DFT results

Crystal & Space group & System & Theory & Remark & Result \\
\hline
LiSrCuF6 (lithium strontium copper fluoride) & P312, no. 149 & - & PBEsol & - & lowest optical phonon frequency at Γ (imaginary shown as negative) 84.95 cm⁻¹ \\
calcium ferrite-type SrIn2O4 & - & - & r2SCAN & - & lowest optical phonon frequency at Γ (imaginary shown as negative) 71.23 cm⁻¹ \\
MgYGaGe2 (magnesium yttrium gallium germanide) & P3m1, no. 156 & - & MACE-MPA-0 (machine-learned potential) & - & lowest optical phonon frequency at Γ (imaginary shown as negative) 80.97 cm⁻¹ \\
CuSbTe & Pnma & - & PET-OMAD-S (machine-learned potential) & - & lowest optical phonon frequency at Γ (imaginary shown as negative) 26.34 cm⁻¹; κl,avg (300 K) 4.881 W/m-K; mean phonon thermal conductivity κph at 300 K, excluding phonon-isotope scattering 4.930 W/m-K \\
BaMn2NAs & I4mm, no. 107 & - & HSE06 & doubtful: it relaxed to a cell whose proportions differ from the given one's by over 8% & lowest optical phonon frequency at Γ (imaginary shown as negative) 81.26 cm⁻¹ \\
NiAs-type TiS & - & (10-10)-plane biaxial strain: -2.4%, cell clamped out of plane & PBEsol & - & lowest optical phonon frequency at Γ (imaginary shown as negative) 276.8 cm⁻¹ \\
LuSc2Ga2N5 (lutetium scandium gallium nitride) & R-3m, no. 166 & - & PET-OMAD-S (machine-learned potential) & - & lowest optical phonon frequency at Γ (imaginary shown as negative) 66.26 cm⁻¹; κl,avg (300 K) 5.705 W/m-K; lattice thermal conductivity κ⊥ (normal to c) at 300 K 6.850 W/m-K; c-axis lattice thermal conductivity at 300 K 3.413 W/m-K; mean phonon thermal conductivity κph at 300 K, excluding phonon-isotope scattering 5.728 W/m-K \\
Zn3SSe2 & Imm2, no. 44 & - & PBEsol & - & lowest optical phonon frequency at Γ (imaginary shown as negative) 67.63 cm⁻¹; κl,avg (300 K) 17.18 W/m-K; mean phonon thermal conductivity κph at 300 K, excluding phonon-isotope scattering 17.95 W/m-K \\
cubic Cs2HfBr6 & - & - & HISS & - & lowest optical phonon frequency at Γ (imaginary shown as negative) 24.28 cm⁻¹ \\
V-Ni-Al compound VNi2Al3 & P4/mmm, no. 123 & - & PBEsol & - & lowest optical phonon frequency at Γ (imaginary shown as negative) 140.9 cm⁻¹; ρab (phonon-limited, 300 K) 16.70 μΩ-cm; c-axis electron-phonon resistivity at 300 K 14.70 μΩ-cm; λep 0.278; conduction-electron mean free path at 300 K 10.32 nm \\
TiMn2S6 (titanium manganese sulfide) & P-3m1, no. 164 & - & r²SCAN+rVV10 & doubtful & lowest optical phonon frequency at Γ (imaginary shown as negative) 28.79 cm⁻¹ \\
V-Rh-Ir compound VRh2Ir & Ama2, no. 40 & - & PBEsol & - & lowest optical phonon frequency at Γ (imaginary shown as negative) 96.26 cm⁻¹; λep 0.256; conduction-electron mean free path at 300 K 10.93 nm \\
L12 TaCo3 & Pm-3m, no. 221 & -0.75% biaxial strain parallel to (001) & HSE06 & - & lowest optical phonon frequency at Γ (imaginary shown as negative) 178.9 cm⁻¹ \\
NaAgAl2S4 & I-4 & -1% biaxial strain in the (001) plane & HSE06 & - & lowest optical phonon frequency at Γ (imaginary shown as negative) 60.84 cm⁻¹ \\
ZnSnF6 & R-3 & +3% biaxial strain in the (0001) plane & r2SCAN & - & lowest optical phonon frequency at Γ (imaginary shown as negative) 103.2 cm⁻¹; average ε∞ 2.207; n∞ (orientational average) 1.485; double refraction (ne − no) 0.005 \\
Se & P3_221, no. 154 & - & rVV10 & doubtful: it relaxed to a cell whose proportions differ from the given one's by over 8% & lowest optical phonon frequency at Γ (imaginary shown as negative) -32.05 cm⁻¹ \\
Sc-Nb-In compound ScNbIn & I4mm, no. 107 & - & PET-OMat-S (machine-learned potential) & - & lowest optical phonon frequency at Γ (imaginary shown as negative) 146.8 cm⁻¹ \\
LaCo2In2B & P4/mmm & - & PET-OMat-S (machine-learned potential) & - & lowest optical phonon frequency at Γ (imaginary shown as negative) 80.67 cm⁻¹ \\
Pd-Cu-Sc compound PdCuSc2 & Fm-3m, no. 225 & at the lattice parameters of PdCuAl2 & LDA & - & lowest optical phonon frequency at Γ (imaginary shown as negative) 157.8 cm⁻¹ \\
In3GaAl3As7 (indium gallium aluminum arsenide) & R3m, no. 160 & - & PET-MAD-S 1.6 (machine-learned potential) & - & lowest optical phonon frequency at Γ (imaginary shown as negative) 29.22 cm⁻¹; κl,avg (300 K) 16.49 W/m-K; lattice thermal conductivity κ⊥ (normal to c) at 300 K 19.71 W/m-K; c-axis lattice thermal conductivity at 300 K 10.04 W/m-K; mean phonon thermal conductivity κph at 300 K, excluding phonon-isotope scattering 16.55 W/m-K \\
thortveitite-type In2Si2O7 & - & - & r2SCAN & - & lowest optical phonon frequency at Γ (imaginary shown as negative) 109.9 cm⁻¹; average ε∞ 3.224; n∞ (orientational average) 1.796 \\
Hg2Mg2Se3Te & P-4m2 & +1.6% biaxial strain in the (100) plane & HSE06 & - & lowest optical phonon frequency at Γ (imaginary shown as negative) 19.00 cm⁻¹ \\
Cu2CdSnS2Te2 & Fmm2, no. 42 & - & LDA & - & lowest optical phonon frequency at Γ (imaginary shown as negative) 44.69 cm⁻¹ \\
Ta-Cu compound Ta2Cu & I4/mcm, no. 140 & - & PBEsol & - & lowest optical phonon frequency at Γ (imaginary shown as negative) 81.07 cm⁻¹; ρab (phonon-limited, 300 K) 44.07 μΩ-cm; c-axis electron-phonon resistivity at 300 K 37.14 μΩ-cm; λep 0.476; conduction-electron mean free path at 300 K 3.737 nm \\
La3AlO (lanthanum aluminum oxide) & P4/mmm, no. 123 & - & MACE-MPA-0 (machine-learned potential) & - & lowest optical phonon frequency at Γ (imaginary shown as negative) 70.65 cm⁻¹ \\
AgAlSiSe4 & I-4 & - & PET-OMat-S (machine-learned potential) & - & lowest optical phonon frequency at Γ (imaginary shown as negative) 45.26 cm⁻¹ \\
A-Gd2O3 & - & - & PBEsol & - & lowest optical phonon frequency at Γ (imaginary shown as negative) 103.0 cm⁻¹ \\
Cu2In2Te3S & C2 & - & r2SCAN & - & lowest optical phonon frequency at Γ (imaginary shown as negative) 55.56 cm⁻¹ \\
InGa6As5Sb2 & Imm2, no. 44 & under 4.5 GPa & PBEsol & - & lowest optical phonon frequency at Γ (imaginary shown as negative) 17.93 cm⁻¹ \\
Pd-Zr compound PdZr2 & I4/mcm, no. 140 & - & r2SCAN & - & lowest optical phonon frequency at Γ (imaginary shown as negative) 104.7 cm⁻¹ \\
Y2ScNiCu2Al3 & Amm2, no. 38 & - & PBEsol & - & lowest optical phonon frequency at Γ (imaginary shown as negative) 113.7 cm⁻¹; λep 0.440; conduction-electron mean free path at 300 K 3.781 nm \\
Rb2MgCl2Br2 & I4/mmm, no. 139 & - & HSE06 & - & lowest optical phonon frequency at Γ (imaginary shown as negative) 48.35 cm⁻¹ \\